Calculated properties

With HSE, we obtain for monoclinic Sc₂Se₃ (scandium selenide) [No. 15] a theoretical bandgap energy of 1.41 eV. Measurements on Sc2Se3 (Fddd) find a band gap of 2.13 eV.
Calculations on tetragonal ScSbS [No. 129] with GGA-PBEsol yield a volume of 21.7 A^3/atom.
With HSE, we obtain for cubic RhNiCu₂ intermetallic [No. 225] (on the lattice of RhNiZn2) a DOS within ~0.2 eV of EF of 0.512 states/eV per atom, a spin polarisation near the Fermi level of -54.26 % and a highest spin moment of any atom of 1.369 μB.
With r²SCAN+D3(BJ)-ATM, we obtain for Li2O [Fm-3m] (+1.6% biaxial strain in the (110) plane) a theoretical minimum direct band gap of 6.097 eV.